{"compound": "InNbS2", "space_group": "P-6m2, no. 187", "method": "PBEsol", "minimum eigenvalue of the electron-phonon resistivity tensor ρe-ph at 300 K [μΩ·cm]": 51.05, "resistivity anisotropy ρ_max/ρ_min": 1.14, "Ziman resistivity ρe-ph at T = 77 K [μΩ·cm]": 10.62, "temperature coefficient of the phonon-limited resistivity at 300 K [% per K]": 0.36, "τ_Drude(300 K) [fs]": 10.4, "plasma frequency (PBEsol) [eV]": 2.90}
{"compound": "SnOF2", "space_group": "Imma", "method": "HSE06", "calculated minimum direct energy gap [eV]": 3.64}